First-principles data

Crystal & Case & Method & Remark & Result \\
\hline
Sb$_{2}$Te$_{3}$ & struck Te lattice atom, tetradymite-type host, struck atom bonded to 6 Sb, 140-atom supercell, 0 K, lattice from r2SCAN+rVV10, kick about 3° from [10$\bar{1}$0], 36° from a neighbour bond, straight-line path 1.9 Å from the Sb atom 2.6 Å ahead & r2SCAN molecular dynamics & not checked against measurements; an atom ends near the limit at which its site counts as vacant & E$_{d}$ (Frenkel defect, not necessarily of the primary knock-on atom) 10.4 eV \\
WSe$_{2}$ & struck W lattice atom, 2H, atom with 6 Se neighbours, 150-atom supercell, 0 K, lattice constants from r2SCAN+rVV10, PKA direction ≈3° from [10$\bar{1}$0], 65° from the direction to a bonded neighbour, path passing 1.5 Å from the W atom 2.9 Å along it & r2SCAN molecular dynamics & not checked against measurements & displacement threshold T$_{d}$ for residual damage of any type 28.4 eV; E$_{d}$ (Frenkel defect, not necessarily of the primary knock-on atom) 28.4 eV \\